Computed values

crystal; space group; method; calculated band-gap energy [eV]
Al₂Pd₅La; I4/mmm; HSEsol; 0.0
Mn₅Si; P-62m; PBEsol+DMFT; 0.0